When one impact of a neutral 75 eV Ar atom on clean Si(100)-p(2×2) with buckled dimers (normal incidence, impact line 1.79 Å from a top Si atom and 0.84 Å from another Si atom 1.4 Å below the top, slab at 0 K) is calculated with r²SCAN molecular dynamics (remark: one trajectory, not a mean), the distance of closest approach between the projectile and any Si atom is 1.40 Å and the maximum recoil energy of any Si target atom is 20.29 eV.